| compound | symmetry | case | functional | vibrational energy ħω of B in the fixed host (lower of two modes across the path) [meV] | vibrational energy ħω of B in the fixed host (higher of two modes across the path) [meV] |
|---|---|---|---|---|---|
| hexagonal vanadium aluminium carbide | P6$_3$/mmc, No. 194 | B$_{i}$ migration, highest TS for 2D diffusion in the (001) plane, B coordination: 4 Al + 2 V | r²SCAN | 42 | 104 |